Relaxed structures from a DFT study of Y on La's site next to interstitial O in La2O3 (P-3m1); at a 4-fold site of O

They can include metastable forms, forms that only their symmetry keeps from distorting, and reference structures, such as a clean host or a free molecule. Many lattices were held, and may come from another functional. Learned potentials proposed many of the starting structures, and made any amorphous part.

A supercell with the defect (27 La, 43 O and 1 Y atoms, charge +2), relaxed in r2SCAN:
71
Lattice="9.8381 -3.408 0 1.9676 -10.224 -6.127 -1.9676 10.224 -6.127" pbc="T T T"
La 7.876 -4.516 -10.761
La 2.013 -1.189 -10.721
La 5.947 -1.099 -10.742
La 0.011 2.272 -10.683
O 9.81 -5.652 -10.142
O 7.891 -2.27 -10.052
O 4.022 -2.227 -10.052
O 1.966 1.071 -10.112
O 5.908 1.147 -10.064
O 9.942 -8.05 -8.463
O 3.848 -4.602 -8.445
O 7.881 -4.568 -8.277
O 1.963 -1.239 -8.315
O 3.925 2.248 -8.337
O 5.886 -7.951 -8.248
O 5.941 -1.132 -8.244
O 0.011 2.271 -8.207
O 7.853 2.299 -8.215
La 9.833 -5.77 -7.688
La 7.871 -2.315 -7.654
La 1.991 1.008 -7.699
La 3.952 4.53 -7.681
La 7.889 -9.086 -7.634
La 5.875 -5.679 -7.64
La 3.96 -2.307 -7.618
La 5.855 1.132 -7.646
La -0.021 4.566 -7.589
La 1.98 -5.668 -7.422
O 2.229 3.089 -6.31
O -0.054 7.132 -6.347
O 7.949 -6.877 -6.175
O 5.835 -3.483 -6.187
O 3.905 -0.053 -6.174
O 5.972 -10.236 -6.135
O 9.892 -10.213 -6.131
O 3.859 -6.811 -6.136
O 1.959 -3.474 -6.123
O 0.026 -0.011 -6.089
O 5.87 3.401 -6.083
O 7.932 0.072 -5.962
O 3.856 6.789 -5.974
O 1.406 3.995 -5.5
O 0.14 6.149 -5.27
La 7.847 -4.586 -4.673
La -0.034 2.089 -4.746
La 7.644 2.316 -4.717
La 5.902 -7.998 -4.647
La 9.835 -7.94 -4.555
La 3.94 -4.552 -4.557
La 1.979 -1.158 -4.625
La 5.91 -1.134 -4.644
La 3.901 2.266 -4.545
Y 2.31 5.892 -4.512
O 5.903 -5.723 -3.991
O 9.815 -5.665 -3.955
O 3.962 -2.273 -3.961
O 7.853 -2.325 -4.029
O 1.96 -5.68 -3.927
O 1.951 1.095 -3.946
O 5.818 1.113 -3.942
O 3.969 4.565 -3.941
O -0.022 2.444 -2.37
O 7.814 -4.502 -2.196
O 1.973 -1.134 -2.167
O 5.957 -1.132 -2.189
O 3.949 -4.544 -2.115
La 9.775 -5.589 -1.573
La 7.941 -2.208 -1.57
La 3.996 -2.213 -1.549
La 1.919 1.155 -1.529
O 9.788 -3.284 -0.132

A supercell with the defect (27 La, 43 O and 1 Y atoms, charge +2), relaxed in HSE06:
71
Lattice="9.8381 -3.408 0 1.9676 -10.224 -6.127 -1.9676 10.224 -6.127" pbc="T T T"
La 7.87 -4.523 -10.75
La 2.012 -1.156 -10.703
La 5.935 -1.11 -10.734
La 0.008 2.275 -10.676
O 9.82 -5.648 -10.139
O 7.891 -2.274 -10.053
O 4 -2.241 -10.06
O 1.972 1.094 -10.096
O 5.918 1.139 -10.056
O 9.935 -8.043 -8.467
O 3.835 -4.606 -8.464
O 7.88 -4.574 -8.283
O 1.959 -1.223 -8.305
O 5.937 -1.141 -8.259
O 3.941 2.247 -8.335
O 5.882 -7.941 -8.248
O 0.009 2.262 -8.192
O 7.864 2.297 -8.199
La 9.832 -5.775 -7.7
La 5.858 -5.665 -7.655
La 7.863 -2.327 -7.671
La 2.003 1.021 -7.696
La 5.863 1.122 -7.654
La 3.962 4.532 -7.7
La 7.885 -9.077 -7.638
La 3.955 -2.315 -7.632
La -0.012 4.553 -7.588
La 1.974 -5.67 -7.426
O 2.262 3.122 -6.316
O -0.044 7.202 -6.334
O 7.968 -6.887 -6.166
O 5.816 -3.498 -6.215
O 3.911 -0.064 -6.18
O 5.979 -10.223 -6.11
O 9.906 -10.209 -6.127
O 3.836 -6.8 -6.147
O 1.964 -3.497 -6.13
O 0.003 -0.013 -6.067
O 5.881 3.395 -6.056
O 3.847 6.783 -5.959
O 7.925 0.07 -5.938
O 1.412 3.93 -5.474
O 0.139 6.111 -5.404
La 7.855 -4.597 -4.663
La -0.061 2.063 -4.741
La 7.642 2.32 -4.712
La 5.917 -8.004 -4.636
La 1.983 -1.152 -4.619
La 5.903 -1.125 -4.625
La 9.842 -7.947 -4.543
La 3.936 -4.555 -4.549
La 3.901 2.278 -4.536
Y 2.288 5.88 -4.529
O 5.904 -5.725 -3.993
O 9.825 -5.672 -3.952
O 3.958 -2.276 -3.958
O 7.826 -2.34 -4.019
O 1.952 1.101 -3.963
O 1.965 -5.685 -3.914
O 5.813 1.12 -3.937
O 3.959 4.578 -3.94
O -0.037 2.434 -2.377
O 7.826 -4.508 -2.192
O 1.978 -1.111 -2.181
O 5.951 -1.125 -2.177
O 3.953 -4.543 -2.108
La 9.795 -5.586 -1.584
La 3.988 -2.208 -1.557
La 7.94 -2.209 -1.572
La 1.908 1.171 -1.548
O 9.796 -3.259 -0.139

A supercell with the defect (27 La, 43 O and 1 Y atoms, charge +2), relaxed in PBEsol:
71
Lattice="9.8381 -3.408 0 1.9676 -10.224 -6.127 -1.9676 10.224 -6.127" pbc="T T T"
La 7.859 -4.526 -10.748
La 2.014 -1.179 -10.704
La 5.937 -1.113 -10.735
La 0.009 2.278 -10.676
O 9.812 -5.648 -10.138
O 1.969 1.078 -10.104
O 5.916 1.138 -10.052
O 7.895 -2.276 -10.049
O 4.005 -2.234 -10.042
O 9.928 -8.041 -8.462
O 3.846 -4.598 -8.442
O 7.877 -4.575 -8.284
O 1.958 -1.232 -8.311
O 5.939 -1.142 -8.257
O 3.936 2.243 -8.342
O 5.883 -7.946 -8.244
O 0.008 2.27 -8.202
O 7.851 2.305 -8.208
La 9.83 -5.778 -7.697
La 7.867 -2.324 -7.669
La 1.997 1.014 -7.699
La 5.86 1.12 -7.652
La 3.952 4.522 -7.699
La 7.887 -9.084 -7.635
La 5.86 -5.668 -7.645
La 3.958 -2.31 -7.62
La -0.02 4.57 -7.593
La 1.972 -5.669 -7.417
O -0.04 7.179 -6.356
O 2.253 3.09 -6.314
O 7.971 -6.888 -6.16
O 5.829 -3.495 -6.201
O 3.906 -0.06 -6.186
O 5.999 -10.24 -6.11
O 9.913 -10.212 -6.134
O 3.826 -6.805 -6.145
O 1.954 -3.495 -6.124
O 0.019 -0.002 -6.068
O 5.864 3.394 -6.049
O 7.915 0.074 -5.946
O 3.845 6.783 -5.936
O 1.401 3.977 -5.522
O 0.129 6.127 -5.352
La -0.042 2.077 -4.752
La 7.85 -4.591 -4.662
La 7.634 2.32 -4.713
La 5.916 -8.011 -4.637
La 3.937 -4.552 -4.552
La 1.98 -1.149 -4.618
La 5.915 -1.128 -4.63
La 9.836 -7.937 -4.545
La 3.904 2.272 -4.533
Y 2.292 5.886 -4.515
O 5.9 -5.73 -3.992
O 3.96 -2.272 -3.961
O 7.848 -2.332 -4.022
O 1.96 -5.678 -3.912
O 9.823 -5.662 -3.946
O 1.951 1.1 -3.948
O 5.813 1.114 -3.931
O 3.955 4.567 -3.928
O -0.027 2.439 -2.381
O 7.814 -4.51 -2.201
O 1.979 -1.119 -2.178
O 5.958 -1.131 -2.191
O 3.956 -4.539 -2.122
La 9.788 -5.579 -1.581
La 3.992 -2.207 -1.562
La 7.953 -2.206 -1.579
La 1.903 1.171 -1.542
O 9.788 -3.262 -0.168

A supercell with the defect (27 La, 43 O and 1 Y atoms, charge +2), relaxed in RPBE:
71
Lattice="9.8381 -3.408 0 1.9676 -10.224 -6.127 -1.9676 10.224 -6.127" pbc="T T T"
La 7.865 -4.52 -10.772
La 2.028 -1.239 -10.713
La 5.969 -1.074 -10.749
La 0.021 2.244 -10.714
O 9.778 -5.627 -10.151
O 7.887 -2.278 -10.071
O 1.971 1.042 -10.121
O 5.902 1.166 -10.07
O 4.087 -2.188 -10.016
O 9.946 -8.052 -8.468
O 3.871 -4.587 -8.417
O 5.888 -7.964 -8.258
O 7.869 -4.57 -8.277
O 1.968 -1.246 -8.313
O 0.012 2.248 -8.251
O 3.903 2.26 -8.33
O 5.972 -1.104 -8.214
O 7.864 2.304 -8.25
La 9.827 -5.774 -7.703
La 7.877 -2.325 -7.661
La 1.982 1.004 -7.7
La 5.854 1.156 -7.654
La -0.032 4.531 -7.657
La 3.943 4.542 -7.693
La 7.894 -9.092 -7.643
La 5.881 -5.694 -7.639
La 3.983 -2.289 -7.607
La 1.985 -5.66 -7.44
O 2.161 3.158 -6.285
O 9.883 -10.217 -6.158
O 7.96 -6.878 -6.193
O 5.847 -3.471 -6.179
O 3.896 -0.034 -6.175
O -0.058 6.927 -6.231
O 5.983 -10.252 -6.149
O 3.872 -6.84 -6.146
O 1.947 -3.47 -6.119
O 0.03 0.002 -6.1
O 5.871 3.401 -6.116
O 7.962 0.094 -5.961
O 3.844 6.785 -6.005
O 1.306 4.099 -5.504
O 0.127 6.335 -4.876
La 5.888 -8.003 -4.651
La 7.851 -4.58 -4.678
La 5.914 -1.139 -4.654
La -0.03 2.117 -4.742
La 7.654 2.306 -4.733
La 9.836 -7.926 -4.58
La 3.94 -4.55 -4.58
La 1.973 -1.163 -4.626
La 3.901 2.249 -4.556
Y 2.333 5.914 -4.493
O 1.957 -5.699 -3.969
O 5.905 -5.723 -4.008
O 9.813 -5.657 -3.953
O 3.962 -2.269 -3.976
O 7.86 -2.318 -4.034
O 5.821 1.108 -3.953
O 1.951 1.087 -3.943
O 3.966 4.541 -3.946
O -0.015 2.458 -2.376
O 3.935 -4.545 -2.155
O 7.82 -4.508 -2.196
O 5.949 -1.146 -2.2
O 1.975 -1.169 -2.143
La 9.771 -5.598 -1.559
La 7.949 -2.204 -1.577
La 4.005 -2.225 -1.549
La 1.924 1.141 -1.528
O 9.783 -3.278 -0.16
